Simulation summary

With r2SCAN+rVV10 with HSE06 band edges, we obtain for rhombohedral Sb2Te3(0001) covered by α-Zn2SiO4(12-3-1), coincidence cell 2 a valence band offset ΔEv (positive if lower in the substrate) of -2.42 eV and a conduction band offset ΔEc (positive if lower in the substrate) of 2.22 eV.
Calculations on hexagonal MoTe2(0001) covered by rock-salt NdN(100) with r2SCAN+rVV10 with HSE06 band edges (remark: 4f levels left out) yield a valence band offset ΔEv (positive if lower in the substrate) of 0.775 eV and a conduction band offset ΔEc (positive if lower in the substrate) of 0.0621 eV.